rev-vdW-DF2 gives a sheet of PtS2 (two layers, parallel, S over a deeper S) a binding energy of the two layers of 0.378 J/m².